Task: estimate the DFT (LDA) result for Al1 Si2 Y2 [Immm, #71].
Answer: density of states within about 0.2 eV of the Fermi level 0.474 states/eV per atom

Q: What does DFT (PBEsol) give for Ni1 Rh2 Sb1 [I4/mmm, #139]?
A: The density of states within about 0.2 eV of the Fermi level is 1.174 states/eV per atom, the mean Fermi velocity is 2.578 10⁵ m/s, the spin polarisation near the Fermi level is -25.55 %, the shear modulus (Hill average) is 75.99 GPa, the Young's modulus (Hill average) is 204.6 GPa and the elastic constant C11 is 305.8 GPa.

Task: estimate the sX-LDA result for Sc3 Se1 Te2 [P-3m1, #164] (uniaxial ε_[0001] = -4.5%, ε<sub>⊥</sub> = 0).
Answer: density of states within about 0.2 eV of the Fermi level 0.524 states/eV per atom

Q: What does DFT (r2SCAN) give for Bi1 Br1 S1 Te1 Zn4 [I-4m2, #119]?
A: The density of states within about 0.2 eV of the Fermi level is 0.223 states/eV per atom.

Q: What does DFT (r2SCAN) give for C2 Se1 Te1 Zr4 [P-6m2, #187]?
A: The density of states within about 0.2 eV of the Fermi level is 0.211 states/eV per atom.

Q: What does HISS give for Cu2 Pt3 [R-3m, #166] (at 8 GPa)?
A: The density of states within about 0.2 eV of the Fermi level is 0.397 states/eV per atom.

Task: estimate the DFT (PBEsol) result for In2 Pd1 Pt1 Ti2 [P-6m2, #187].
Answer: density of states within about 0.2 eV of the Fermi level 0.718 states/eV per atom, shear modulus (Hill average) 37.76 GPa, Young's modulus (Hill average) 104.5 GPa, elastic constant C11 244.7 GPa, elastic constant C12 145.0 GPa and elastic constant C13 89.81 GPa

Q: What does N12 give for O1 P1 Sc2 [R-3m, #166]?
A: The density of states within about 0.2 eV of the Fermi level is 0.346 states/eV per atom, the mean Fermi velocity is 5.576 10⁵ m/s, the Drude plasma energy (mean over directions) is 4.880 eV, the Drude plasma energy (in the basal plane) is 4.619 eV, the Drude plasma energy (along c) is 5.364 eV and the resistivity times mean free path, ρλ (mean over directions) is 12.77 10⁻¹⁶ Ω m².